Calculated properties

When indium monotelluride (InTe) (P6<sub>3</sub>/mmc) is calculated with revPBE (remark: doubtful: it includes the strain energy of another functional's geometry), the relative total energy (I4/mcm phase taken as zero) is 34.12 meV atom⁻¹.

When MnFePd<sub>2</sub> (Pmmm) is calculated with PW91 (remark: not the ground state; doubtful: it includes the strain energy of another functional's geometry), the formation energy from the elements is -0.14 eV/atom.

We ran r2SCAN+D3(BJ) on Janus SnSSe (P3m1) (ε_[11-20] = +3.6%, uniaxial) and found that its effective mass of electrons is 0.38 m₀.

We ran revPBE on wurtzite boron arsenide (remark: doubtful: it includes the strain energy of another functional's geometry) and found that its energy relative to zinc blende is 10.93 meV atom⁻¹.

When Zr<sub>3</sub>CN<sub>2</sub> (P-3m1) is calculated with MACE-MPA-0 (machine-learned potential), the lowest optical phonon frequency at Γ (imaginary shown as negative) is 89.15 1/cm.

When Sn (Pm-3m) is calculated with PW91 (remark: doubtful), the near-Fermi-level density of states (DOS, window half-width ≈ 0.2 eV) is 0.584 states/eV per atom.

When a 2D sheet of Ga<sub>6</sub>Te<sub>3</sub>Se<sub>2</sub>S (uniaxial strain of +6% parallel to the shortest primitive vector) is calculated with PBE (remark: doubtful), the ionization potential is 5.60 eV.

When Na<sub>3</sub>AuI<sub>4</sub> (R-3m) is calculated with PBE, the theoretical density is 4.864 g/cc, the mean NN distance is 3.184 Å, the unit-cell parameter a is 4.553 Å, the c-axis lattice parameter is 44.14 Å and the average distance from the Au site to its 6 nearest neighbors is 3.084 Å.